r²SCAN gives Cu8 Ni1 Ti3 (P-3m1, #164) a density of 7.793 g/cm^3, an average nearest-neighbor distance of 2.548 Å, a lattice parameter a of 5.201 Å, a c of 6.463 Å and an average of the 12 shortest interatomic distances from the Ti site of 2.639 Å.

SevenNet-l3i5 (machine-learned potential) predicts that ordered Zn0.5Hg0.5Se0.75Te0.25 (P3m1, #156) has a lowest zone-centre optic mode frequency (negative when imaginary) of 20.39 cm-1.

r2SCAN+rVV10 gives BeCd3S2Se2 (R3m) (+1% biaxial strain in the (10-10) plane) an elastic strain energy of 1.370 meV/atom and an average in-plane normal stress (+ tensile, − compressive) of 0.925 GPa.

HSE predicts that PbSnSSe (R3m) (at 1.5 GPa) has a theoretical direct band gap of 0.175 eV.

PBEsol+DMFT gives Na1 O3 Ru1 (P21/m, #11) a maximum dynamically screened moment of a d shell in the paramagnetic state of 0.724 Bohr magnetons, a max. instantaneous d moment of 1.724 Bohr magnetons and a QP mass enhancement of 1.741.

r²SCAN predicts that Cd2 Mg2 S1 Se5 Zn2 (C2, #5) has a lowest zone-centre optic mode frequency (negative when imaginary) of 47.26 cm-1, a ⟨ε_∞⟩ of 5.485 and a direction-averaged n(0) of 2.342.

GGA-PBEsol predicts that Au1 Zn1 (Pmma, #51) (using the AuAg cell parameters) has a DOS within ~0.4 eV of E_F of 0.318 states/eV per atom and a maximum zone-centre vibrational frequency of the computational cell of 135.6 cm-1.

GGA-PBEsol gives In4BPSb4 (R3m) (remark: without LO-TO splitting) a highest Γ-point phonon frequency of 512 cm-1.

TM gives Hf5 Sc1 (P-62m, #189) a DOS within ~0.2 eV of E_F of 0.667 states/eV per atom.

MACE-MPA-0 (machine-learned potential) gives Nb1 Ti1 V4 (F-43m, #216) a lowest zone-centre optic mode frequency (negative when imaginary) of 142.3 cm-1.

optB86b-vdW gives Ti2WIn (P4/mmm) a DOS within ~0.2 eV of E_F of 0.674 states/eV per atom and a mean magnitude of the group velocity on the Fermi surface of 3.311 10⁵ m/s.

GGA-PBEsol predicts that ordered HgS0.5Se0.25Te0.25 (P-4m2, #115) has a bulk modulus B_0 of 52 GPa.